Simulation summary

Calculations on the band of the bend of CH bonded to two C and Hf (mixed with the C-C stretch of CH bonded to two C and Hf; the highest in wavenumber of 5 such; 2 modes per cell) at the reacting site before the step O-Hf(C5H5)(OH)2* + H2O → O-Hf(OH)3* + CpH (earlier: HfCp(NMe2)3 binds at O-H and loses NMe2 as HNMe2, then H2O replaces the grafted group's NMe2 with OH, releasing HNMe2 (twice)) on α-cristobalite SiO₂(101) surface with 4.9 single silanol groups per nm² (1.6 nm² per periodic cell) with rev-vdW-DF2 (remark: such values missed their lab check in r2SCAN+rVV10) yield an intensity-weighted band center in the harmonic approximation of 1426 1/cm.